Calculated properties

crystal  theory  remark  adsorption energy at the step's foot, from the free atom (negative if bound) [eV]
a single Cu adatom at a B step (with a triangular microfacet), with Mn in every second site of its edge, of Cu(111)  DFT (PBEsol)  the same calculation in r2SCAN+rVV10 missed its lab check on metal adatoms; the added element's arrangement is assumed  -3.781
single Rh atom adsorbed at a close-packed step of Ir(100)  r²SCAN+rVV10  this method missed its lab check on metal adatoms  -6.004